Computed values

Pd4SeS7 in R3 by PET-OMat-S (machine-learned potential) (remark: doubtful: the cell and its end members may not have kept one structure) → formation energy referenced to the Pa$\bar{3}$ phases of PdSe$_2$ and PdS$_2$ 8.210 meV per atom
Pd$_4$Se$_3$S$_5$ in R3, rhombohedral by PBE (remark: doubtful: the cell and its end members may not have kept one structure) → formation energy referenced to the Pa$\bar{3}$ phases of PdSe$_2$ and PdS$_2$ 17.63 meV per atom